Within PET-OMat-S (machine-learned potential), Ta2SiC (space group P4/mmm) is found to have a volume of 14.1 Å3/atom.